DFT results

At the ωB97M-V//PBE0-D3(BJ) level, the gas-phase reaction NiI2 + H2 → NiHI + HI (remark: not checked against measurements) shows a ΔrH(298 K) of 147.5 kJ/mol, a Gibbs free energy of reaction at 298 K and 1 bar of 134 kJ/mol, a Gibbs free energy of reaction at 500 K and 1 bar of 124 kJ/mol and a Gibbs free energy of reaction at 700 K and 1 bar of 113 kJ/mol. At the PW6B95-D3(BJ)//ωB97X-D3(BJ) level, the gas-phase ligand exchange Rh(cod)Cp + Al(CH3)3 → Rh(CH3)(cod) + Al(CH3)2Cp (cod: 1,5-cyclooctadiene) (remark: not checked against measurements) shows a reaction enthalpy ΔHr (298 K) of 142.5 kJ/mol.